According to r²SCAN, Au on Ga's site in wurtzite GaN (space group P63mc) (charge +1, 3 unpaired electrons) has an off-centre shift of gold relative to the lattice site of 0.01 Å.
At the r²SCAN level, the point defect Au$_{Ge}$ in α-Ge (in the q = -1 charge state) (remark: rough, as its electronic state depends on the k-points) shows an off-centre shift of gold relative to the lattice site of 0.04 Å.
According to r²SCAN, Au on Al's site in alpha-Al2O3 (space group R-3c) (charge +2) has an off-centre shift of gold relative to the lattice site of 0.07 Å.